Simulation summary

crystal	symmetry	method	result
Cs2RbScF6	I4/m	r²SCAN+SOC	hole-band spin splitting 0.00 meV; spin-splitting parameter α of the valence band 0.00 eV Å; spin-splitting energy ΔE (CB) 0.00 meV; spin-splitting parameter α of the conduction band 0.00 eV Å
LaMnRuSi2	I-4m2, No. 119	r²SCAN	average QTAIM charge of La 1.51 e; average QTAIM charge of Mn 0.41 e; average QTAIM charge of Ru -0.95 e; average QTAIM charge of Si -0.48 e
CsSr2OsO5	Immm, No. 71	r²SCAN	n(Cs 5p) per atom summed over filled states 5.9; barycentre of the filled part of the Cs 5p band referenced to the valence band edge Ev -8.10 eV; n(Os 5d) per atom summed over filled states 5.3; barycentre of the filled part of the Os 5d band referenced to the valence band edge Ev -4.16 eV; n(O 2p) per atom summed over filled states 5.1; barycentre of the filled part of the O 2p band referenced to the valence band edge Ev -3.04 eV
PdZrF6	P-31c	r²SCAN	minimum Zr–F interatomic distance 2.02 Å; minimum Pd–F interatomic distance 2.17 Å
Pb5(AsO4)3Cl	P63/m	r²SCAN	ΔHf -1.48 eV per atom
YNi4In	F-43m, No. 216	r²SCAN	ε1 at 633 nm -5.6; imaginary relative permittivity (2nk) at 633 nm 12
TaFeZn	R-3m	r²SCAN	density of states at the Fermi energy including spin-orbit interaction 0.50 per eV per atom; cohesive energy with SOC 4.64 eV per atom
RbPaI2Br8	P-1, No. 2	r²SCAN+rVV10	atomic volume 37.3 Å³ per atom